First-principles data

Task: estimate the DFT (LDA) result for a Zn substitutional on Cd (Zn_Cd) in ordered RbMg₀.₅Cd₀.₅F₃ (Fm-3m) (substitution level 1/4) (remark: doubtful: it includes the strain energy of another functional's geometry).
Answer: substitution energy E_sub -0.65 eV

Q: What does hybrid DFT (HSE06) give for the (110) facet of AgCu₄Zn₅ (P4/mmm) (4.0 Å thick film) (remark: doubtful)?
A: The N(E) within ~0.2 eV of E_F is 0.265 states/eV per atom.

Q: What does DFT (PBEsol) give for the (010) surface of Au3InSbBi (P21/m) (8.2 Å film)?
A: The N(E) within ~0.2 eV of E_F is 0.343 states/eV per atom.

Q: What does DFT (LDA) give for the (10-10) facet of InPd₄Sc₂Y (R-3m) (6.7 Å thick film) (remark: doubtful: it includes the strain energy of another functional's geometry)?
A: The γ_surf is 1.65 J/m².

Q: What does hybrid DFT (HSE06) give for a neutral missing Al atom (v_Al) in AlNb₂ (I4/mcm) (24-atom supercell, Nb-rich conditions) (remark: doubtful: it includes the strain energy of another functional's geometry)?
A: The energy of formation is 2.79 eV.

Q: What does MACE-MPA-0+D3(BJ) (machine-learned potential) give for a Te substitutional on Se (Te_Se) in α-BiClO₃Se (substitution level 1/4)?
A: The substitution energy E_sub is -0.67 eV.

Task: estimate the optPBE-vdW result for AgCuLi₅ (Imm2).
Answer: N(E) within ~0.4 eV of E_F 0.364 states/eV per atom

Q: What does DFT (r2SCAN) give for a neutral missing Rh atom (v_Rh) in CoInRhTi (I-4m2) (32-atom supercell)?
A: The N(E) within ~0.4 eV of E_F is 0.376 states/eV per atom, the degree of spin polarisation around E_F is 1.65 %, the net magnetic moment of the simulation cell (spin only) is 0.552 μ_B and the maximum atom-resolved spin moment is 1.582 μ_B.

Task: estimate the DFT (r2SCAN) result for Mg2Ta2O7 (P-1).
Answer: average volume per atom 12.6 Å3/atom

Q: What does SevenNet-0 (machine-learned potential) give for NiAu2Zn3 (P4/mmm) (remark: doubtful: it relaxed to a cell whose proportions differ from the given one's by over 8%)?
A: The bulk modulus K is 121 GPa.

Q: What does DFT (r2SCAN) give for the (100) facet of HfPd₂Si₂ (I4/mmm) (5.8 Å thick film)?
A: The N(E) within ~0.2 eV of E_F is 0.613 states/eV per atom.

Q: What does r2SCAN+D3(BJ) give for the (100) facet of Cu₂GeMgSe₄ (I-42m) (11.4 Å thick film)?
A: The E_vac − E_CBM is 5.16 eV.

Q: What does DFT (r2SCAN) give for the (11-20) surface of CaCoNi2Ga4 (R-3m) (10.0 Å film)?
A: The average distance from each atom to its closest neighbor is 2.473 Å, the slab thickness between the outermost nuclei is 8.311 Å and the minimum nearest-neighbour distance is 2.354 Å.

Q: What does DFT (r2SCAN) give for a neutral missing As atom (v_As) in ordered Ga₀.₂₅Al₀.₇₅As (I-42m) (32-atom cell, chemical potentials of the pure elements)?
A: The energy of formation is 4.32 eV.

Q: What does SG4 give for ordered ZrIn₀.₅Al₀.₅ (Pmmm)?
A: The formation energy from the elements is -0.41 eV per atom.

Task: estimate the hybrid DFT (HSE06) result for a neutral Zn-on-Al antisite in Y2ZnAl (Fm-3m) (32-atom cell, from the pure elements) (remark: doubtful: it includes the strain energy of another functional's geometry).
Answer: energy of formation 0.28 eV

Task: estimate the DFT (PBEsol) result for the (11-20) facet of ordered Rb₀.₅K₁.₅NaAs (P3m1) (13.3 Å thick film).
Answer: ionisation energy 2.79 eV

Task: estimate the DFT (PBEsol) result for Os₂P₁₂Ru (P-1).
Answer: Hill-averaged shear modulus G_H 115.0 GPa, Hill Young's modulus E_H 282.1 GPa, highest zone-center phonon frequency of the computed cell 534.2 cm-1, median of the optical transition energies 4.031 eV, ΔE_mix vs. P-1 OsP₄ and P-1 RuP₄ 1.225 meV/atom and ν_H 0.227

Task: estimate the hybrid DFT (HSE06) result for Cd2GeTe4 (I-42m).
Answer: theoretical bandgap energy 1.94 eV

Task: estimate the SCAN+rVV10 result for a neutral vanadium-on-W antisite (site 1 of 2) in ReS₈VW₂ (Pmm2) (24-atom cell, chemical potentials of the pure elements) (remark: doubtful: it includes the strain energy of another functional's geometry).
Answer: energy of formation -0.38 eV

Q: What does SCAN give for ordered Ta₀.₅Nb₀.₅As₁.₇₅P₀.₂₅ (P1) (remark: doubtful: it includes the strain energy of another functional's geometry)?
A: The formation energy from the elements is -0.56 eV per atom.

Task: estimate the DFT (PBEsol) result for AuRuTa (I4mm).
Answer: Hill-averaged shear modulus G_H 60.58 GPa, Hill Young's modulus E_H 167.1 GPa, elastic stiffness c11 284.8 GPa, elastic stiffness c12 269.3 GPa, elastic stiffness c13 174.3 GPa and elastic stiffness c33 292.6 GPa

Q: What does DFT (PBEsol) give for the (110) facet of GePtRu₃Si₃ (P4mm) (6.3 Å thick film)?
A: The theoretical bandgap energy is 0.00 eV.

Task: estimate the SevenNet-0 (machine-learned potential) result for Ti4Ni3PtGe4 (P-43m).
Answer: bulk modulus K 137 GPa